First-principles data

r2SCAN predicts that S2SnSr (P21/c, #14) has a calculated band gap of 1.55 eV.
WC predicts that manganous sulfide (P63/mmc, #194) (at a pressure of 3 GPa) has a magnetization M of 0.00 Bohr magnetons per atom.